At the PBEsol level, InSc3O6 (R3, no. 146) shows a calculated band gap of 3.98 eV.

According to PBE, GeBiGaSe4 (I-4m2) (at 2 GPa) has an average volume per atom of 24.5 Å3/atom.

At the r2SCAN level, LiRuGa2 (Fm-3m, no. 225) (remark: doubtful: it includes the strain energy of another functional's geometry) shows a heat of formation of -0.37 eV/atom.

According to PBEsol, HfSiC2 (P63mc, no. 186) (remark: without LO-TO splitting) has a highest Γ-point phonon frequency of 815 cm^-1.

According to PBE, La2Y2Si3 (P-6m2, no. 187) has a density of states N(E) averaged over approximately EF ± 0.2 eV of 1.070 states/eV per atom.

At the PBEsol level, Ni3Al4 (C2/m, no. 12) (ε_biax = -2.4% in the (100) plane) shows a unit-cell parameter a of 11.60 Å, a lattice parameter b of 3.749 Å, a lattice parameter c of 4.638 Å, a ρ of 4.892 g/cm^3, a mean nearest-neighbour distance of 2.362 Å and a shortest Ni nearest-neighbour distance of 2.361 Å.

At the SevenNet-l3i5 (machine-learned potential) level, ordered Ge0.25Si0.75O2 (Pmm2, no. 25) shows a relative energy vs. Immm ordering of 8.505 meV per atom.

According to PBE, GeSn2O3 (P21/m, no. 11) has an average volume per atom of 18.3 Å3/atom.